First-principles data

Calculations on the Al_Ti substitution in the TiN(001)/amorphous HfO$_{2}$/TiN(001) sandwich containing 5.2 extra O per nm² (0.9 Å from the electrode's outer plane at interface 1, at a site bonded to 5 N + 1 O, 8.6×10¹³ per cm²) with LAK (remark: one site in one model; the defect moves or rebonds away from this site; includes another atom's leaving its site; includes a wider rearrangement of the stack; not checked against measurements) yield a formation energy at the Fermi level of the electrode, with fcc Al and hcp Ti as reservoirs of 0.71 eV.